According to PBE+D3(BJ), a neutral H interstitial in Mg4STe3 in P3m1 (32-atom cell) has a net spin moment of the cell of 1 μB and a largest spin moment on one atom of 0.195 μB.
At the PBE level, Hf₂ZrN₂ in P2/m shows a formation energy of -1.58 eV/atom.
At the optB86b-vdW level, a Bi-for-Ti substitution in TiTaCN in R3m (substitution level 1/13) (remark: doubtful: it includes the strain energy of another functional's geometry) shows a substitution energy of 8.49 eV.
According to r²SCAN, the (112̄0) surface plane of Pb₃Sn₂SSe₄ in R3m (t_film = 6.4 Å) has an ionization potential of 4.51 eV.
According to PBE, a neutral Sb vacancy in rhombohedral Sb in R-3m (32-atom cell, from the pure elements) has a formation energy of 1.41 eV. Measurements on Sb (rhombohedral, R-3m) find a vacancy formation energy of 1.4 eV.
At the PBE level, a W-for-Nb substitution in MnNbO₄ in Cmmm (substitution level 1/6) (remark: doubtful: it includes the strain energy of another functional's geometry) shows a substitution energy of 2.15 eV.
At the PBE level, the (112̄0) surface plane of Cd₂SeTe in P3m1 (t_film = 6.8 Å) shows an electron affinity of 3.96 eV.
At the PBE level, the (0 1 0) surface plane of PtNiGe₂ in P2₁/c (t_film = 8.9 Å) shows a density of states within about 0.2 eV of the Fermi level of 0.411 states/eV per atom.
According to LDA, a 2D form of HfSSe in P3m1 (1-layer slab) has a calculated smallest direct gap of 1.457 eV.
According to PBEsol, the (1 0 0) surface plane of InScO₃ in C2/m (t_film = 17.2 Å) has an ionization potential of 6.20 eV.
At the PBEsol level, the (112̄0) surface plane of In₂PSb in P3m1 (t_film = 4.4 Å) shows a calculated band gap of 1.56 eV.
According to SevenNet-0 (machine-learned potential), the (0 0 1) surface plane of NaTmO₂ in I4₁/amd (t_film = 5.1 Å) has a surface energy of 0.81 J/m2.